When Nbᵢ in Si (charge 0, spin 1/2, about C3v symmetry, nucleus: Si with 4 Si at 2.33 to 2.35 Å, 4.53 Å from the atom with the most spin, mean of 3 alike) is calculated with DD-PBE0 on HSE06 geometries (remark: sensitive to the k-mesh), the spin density integrated over the atom's Voronoi cell is 0.005 electrons.
When Ag on Si's site in α-quartz SiO2 [P3221] (charge 0, spin 1/2, about C2 symmetry, nucleus: Si with 4 O at 1.61 to 1.65 Å, 1.65 Å from the atom with the most spin, mean of 2 alike) is calculated with r2SCAN on HSE06 geometries (remark: HSE06, which gave the structure, may spread the hole too far), the spin density integrated over the atom's Voronoi cell is 0.000 electrons.
When Sn_Hf in monoclinic HfO₂ (charge +1, spin 1/2, about C1 symmetry, nucleus: Hf with 7 O at 2.04 to 2.24 Å, 2.24 Å from the atom with the most spin) is calculated with r2SCAN on HSE06 geometries, the spin density integrated over the atom's Voronoi cell is -0.012 electrons.
We ran HSE06 on P_N in β-N₄Si₃ [P6₃/m] (charge -1, spin 1/2, on the N site with 3 Si at a mean 1.74 Å, about C1 symmetry, nucleus: P with 3 Si at 2.08 to 2.18 Å, part of the defect, 2.18 Å from the atom with the most spin) (remark: this charge is never the stable one) and found that its spin density integrated over the atom's Voronoi cell is 0.005 electrons, its s-orbital spin population in the atom's PAW sphere is 0.001 electrons and its p-orbital spin population in the atom's PAW sphere is 0.002 electrons.
We ran HSE06 on Tiᵢ in 4H-CSi [P6₃mc] (4H polytype, charge +1, spin 3/2, about C3v symmetry, nucleus: Si with 4 C at 1.86 to 1.97 Å and 1 Ti at 2.47 Å, 2.47 Å from the atom with the most spin, mean of 3 alike) and found that its spin density integrated over the atom's Voronoi cell is 0.071 electrons, its s-orbital spin population in the atom's PAW sphere is -0.003 electrons and its atomic d spin population ρ_d (PAW sphere) is 0.021 electrons.
We ran PBEsol on HSE06 geometries on Si_N in GaN (charge 0, spin 1/2, about C1 symmetry, nucleus: Si with 4 Ga at 2.22 to 2.31 Å, part of the defect and with the most spin) and found that its spin density integrated over the atom's Voronoi cell is 0.357 electrons.